amorphous HfO₂ surface with an OH density of 6.7 nm⁻², tetrakis(dimethylamido)hafnium adsorbed on a full inhibitor layer of methanethiol (bound by MeSH + OH* → CH3S* + H2O; 3.3 per nm²), less one molecule per cell,, 1.19 nm² supercell
functional: transition-state theory on optB88-vdW//r²SCAN+rVV10
remark: not checked against measurements; one patch of a glass that a learned potential made; with estimated vibrations
k_B T² d ln k_des/dT for molecular desorption at 250 °C: 1.37 eV
lg(k_des/s⁻¹), molecular desorption, T = 150 °C: 2.7
lg(k_des/s⁻¹), molecular desorption, T = 250 °C: 5.9
lg(k_des/s⁻¹), molecular desorption, T = 350 °C: 8.0

Mg5Hg3 (P63/mcm), r2SCAN structure
functional: r²SCAN + Boltzmann transport with a constant mean free path
remark: this method missed its lab check
apparent carrier conc. n_Hall at 295 K (from magnitude of avg. R_H): 1.38 ×10²² cm⁻³
Hall mobility per nm of mean free path at 295 K: 2.65 cm²/(V s)

Ti_5 adsorbed on a 2D h-BN monolayer, most stable of the structures adsorbed flat
functional: r²SCAN+rVV10
shortest Ti-Ti bond length in the cluster: 2.34 Å
nearest-neighbor distance to a surface N atom: 2.14 Å
total Bader charge of the cluster: 2.08 e
total Hirshfeld spin moment of the cluster: 0.0 μB
cluster–substrate binding energy excluding the relaxation of the detached cluster (positive = bound): 4.36 eV

HF-assisted hydrolysis of the Si–Ge bond in the SiGe cluster model Si(GeH₃)(OH)₂-GeH₃ in aqueous solution, 1 M etchant, +3 explicit H2O, direct reaction, no adduct formed
functional: ωB97M-V/SMD//B3LYP-D4
remark: this method missed its lab check; the change with temperature is unreliable; ωB97M-V's barriers for Ge and SiGe are far above those from measured etch rates
Δ‡G at 80 °C (greatest increase from the reactants or any preceding local minimum): 97.5 kJ mol⁻¹
decadic logarithm of the Eyring–Polanyi rate per bond in s⁻¹ at 80 °C with etchant at 1 mol dm⁻³: -1.6

cubic dysprosium sesquioxide (Dy₂O₃) (No. 206), point defect Asᵢ
functional: r²SCAN with HSE06 band edges
remark: a lower state may be missing; an unsure finite-size correction; the host's gap may be too narrow; 4f levels left out
trap level E_t − E_v (+5/+3): 0.80 eV
trap depth E_c − E_t (+5/+3): 4.65 eV
trap level E_t − E_v (+3/+1): 2.77 eV
trap depth E_c − E_t (+3/+1): 2.68 eV

gaseous VO(OH), name: hydroxooxovanadium
functional: binary-encounter-Bethe (BEB) theory on Hartree-Fock orbitals with an ωB97M-V threshold
remark: not checked against measurements; Hartree-Fock's electronic state may differ from DFT's
peak total electron-impact ionisation cross-section: 7.08 Å²
E(σ_max) for electron-impact ionization: 92 eV

amorphous InGaZnO₄ generated with a cooling rate of 3 K/ps, O atom (bonded to 1 In, 1 Ga and 2 Zn; 3.11 Å from the defect) at an O vacancy holding one H (charge +1; as H on metal; the missing O was bonded to 1 In, 1 Ga and 2 Zn; nearest metals Ga at 1.9 Å, Zn at 2.1 Å, Zn at 2.5 Å, In at 2.6 Å and Ga at 3.5 Å)
functional: r²SCAN
remark: such values missed their lab check; a learned potential made the glass
¹⁷O quadrupolar coupling constant C_Q: 2.33 MHz
quadrupolar asymmetry parameter η_Q: 0.65

(Ge)(O)(Si)Si• center plus S near the interface between HfO₂/SiO₂ and Si₀.₇₅Ge₀.₂₅(001) epitaxially strained to Si, interface 1 (upper (001) face of Si₀.₇₅Ge₀.₂₅ under SiO₂), 0.6 Å into Si₀.₇₅Ge₀.₂₅
functional: HISS
remark: one site in one model; the site was built around H, so may be tight; a lower structure may be missing; the passivant also bonds to other atoms; the defect moves or rebonds away from this site; not checked against measurements
binding energy of S relative to a free S atom (positive if bound), charge state +1 before and after binding: 3.50 eV
S binding energy E_b (free-atom reference, E_F at the Si₀.₇₅Ge₀.₂₅ VBM, positive = bound): 3.50 eV

initially clean GaN(10-10) with 9.1 adsorbed HCl molecules per nm², removal of one surface atom as NH3(g), 0.99 nm² surface cell
functional: HSE06//r²SCAN+rVV10
remark: not checked against measurements; a rebuilt layer, which a real surface needn't reach; an upper bound
removal energy of the most easily removed site found, with surface species providing any ligands: 0.57 eV

the reaction CH2CNHCH2* → CH2CNHCH* + H* on Ru(0001)
functional: RPBE//rev-vdW-DF2
remark: not checked against measurements
reaction energy for separately adsorbed reactants and products: -0.04 eV

F-terminated β-Ga₂O₃(010) (11.6 F/nm²), reaction Ga(OH)2* + F* → Ga vacancy + GaF(OH)2(g) at a top Ga atom (originally bonded to 3 F and 2 O), 1.37 nm² surface cell
functional: rev-vdW-DF2//r²SCAN+rVV10
remark: not checked against measurements; the surface is metastable, as it has a lower form
E_des of the etch product: 4.53 eV

TiN(111), with a full layer of O in the places of the next N, and H on one O in three, carrying the product of O-H* + MoO2Cl2 → O-MoO2Cl* + HCl, reaction MoO2Cl* + H2 → MoHO2* + HCl, 0.93 nm² supercell, gas pressure 10 Pa
functional: transition-state theory on rev-vdW-DF2//r²SCAN+rVV10
remark: not checked against measurements; a structure isn't fully relaxed; includes a surface proton's move; with estimated vibrations
log10(r_net / s⁻¹) per site at 150 °C, competing reactions neglected: -16.7
log10(r_net / s⁻¹) per site at 250 °C, competing reactions neglected: -13.0
log10(r_net / s⁻¹) per site at 350 °C, competing reactions neglected: -10.5
log10(r_net / s⁻¹) per site at 450 °C, competing reactions neglected: -8.6

Si₃₂C₁₆O₄₈H₃₂ model of organosilicate glass (SiCOH) in which one bridge in four is CH₂, reaction Si-O + HBr → Si-Br + H-O of one molecule with one Si-O bond, a single 1.63 Å bond, picked for its low TS energy, between the attacked Si (bound to 3 O, 1 C) and the leaving O (bound to 2 Si, bond angle 130°)
functional: PBE0-D3(BJ) on r²SCAN+rVV10 geometries
remark: not checked against measurements; the glass is a bond-switching model
pre-reaction complex (PRC) formation energy from the free gas molecule and the empty glass host: -0.29 eV

cubic cobalt monosilicide (CoSi) (No. 198), free-standing [110] nanowire (d = 1 nm), Co₂₃Si₂₃ per period, 46 atoms in total
functional: PBEsol on rescaled r²SCAN geometries
remark: another spin state competes
max. site magnetic moment: 1.18 μB
minimum atomic magnetic moment m_min (negative when opposite to the largest moment): -0.21 μB
Σμ_i over all atoms in the 46-atom cell: 4.19 μB

ZrN (Fm-3m), in shear on (111) along [11-2], other stresses relaxed
functional: PBEsol
remark: not checked against measurements; in r2SCAN an instability sets in before the peak
critical engineering shear strain at the stress peak: 45.5 %

Si₀.₅Ge₀.₅(100)-(2×1) with the dangling bond of each dimer atom saturated by one H, reaction Si2H6 → SiH2(SiH3)* + H* (opening one of the surface's Si-Ge bonds), 1.22 nm² supercell
functional: ωB97M-V//r²SCAN+rVV10
remark: r2SCAN+rVV10 missed its lab check on barriers; one random arrangement of the alloy
activation energy E_a referenced to the adsorbed state: 2.21 eV
ΔE_TS (vs. separated reactants): 1.71 eV

unimolecular decomposition of RhH₂Cl(g) to RhHCl(g) and H(g)
functional: ωB97M-V//ωB97X-D3(BJ)
remark: not checked against measurements; a species has a lower, rearranged form
bond dissociation energy (BDE) at 0 K: 2.65 eV

α-aluminum(III) oxide (No. 167), V_O–N_O complex, charge -1, atom: Al with 4 O at 1.86 to 2.02 Å and 1 N at 1.88 Å, 1.9 Å from the defect
functional: r²SCAN ΔSCF
remark: such values missed their lab check, which had only other elements
Al 2p core-level binding energy shift from the defect-free crystal: -1.30 eV
Al 2p BE shift due to initial-state effects, relative to the perfect lattice: -0.98 eV
ΔE_B(Al 2p) due to final-state effects (vs. the pristine host): -0.32 eV

the reaction CH2C(N)NH2* → CH2C(N)NH* + H* on Ni/Si-terminated NiSi(111)
functional: RPBE//rev-vdW-DF2
remark: the surface itself rearranges
energy barrier for the surface reaction from the adsorbed initial state: 1.28 eV

cubic Sc₃PbC (No. 221), r2SCAN-optimized geometry
functional: LAK + Boltzmann transport with a constant relaxation time
remark: the same calculation in r2SCAN missed its lab check on Hall coefficients for a constant mean free path
ordinary Hall coefficient R_0 in the weak-field limit at 295 K (negative for electron-like carriers): -4.21 ×10⁻¹⁰ m³/C

zinc-blende ZnS (F-43m), Sn on Zn's site, net spin 1 μB at charge +1 and 0 μB at charge 0
functional: r²SCAN
remark: such barriers missed their lab check, and real ones can be far lower
Marcus-theory energy barrier to electron capture, initial charge +1: 0.32 eV
hole capture barrier E_b (classical, CCD, initial charge state q = 0): 0.48 eV
Marcus barrier for hole capture in charge state 0: 0.33 eV

an extra Cu atom in amorphous SrTiO3, charge +2, mean over cells' lowest sites
functional: r²SCAN
remark: a learned potential made the glass
Bader charge of Cu: 1.13 e
N↑ − N↓: 1 μB

Ga-substituted polar orthorhombic ZrO₂ with Ga on 6.25% of cation sites and 1.56% of the O sites vacant to compensate it, (001)-oriented film, ε = +2% (biaxial), one Zr₃₀Ga₂O₆₃ special quasirandom structure, monodomain, x1 along the long cell axis, x3 along P referenced to fluorite
functional: r²SCAN+rVV10
clamped-ion term e33^(0): 0.52 C/m2
relaxed-ion minus clamped-ion piezoelectric constant e33: -2.33 C/m2
clamped-ion C33: 407 GPa

β-Si3N4(0001) with 6.0 OH and 6.0 NH per nm², reaction O-H* + Ru(EtCp)2 → O-Ru(EtCp)* + EtCpH (Ru(EtCp)2 = bis(ethylcyclopentadienyl)ruthenium) at a full inhibitor layer of bis(dimethylamino)dimethylsilane (bound by SiMe2(NMe2)2 + H* → SiC4H12N* + C2H7N; 2.0 per nm²), less one molecule per cell,, 1.50 nm² cell, gas at 10 Pa
functional: transition-state theory on optB88-vdW//r²SCAN+rVV10
remark: not checked against measurements; the slab has a lower form; with estimated vibrations
Arrhenius activation energy for desorption of the gaseous product at 250 °C: 1.46 eV
250 °C desorption rate constant of the gaseous product, as log10(k/s⁻¹): 5.6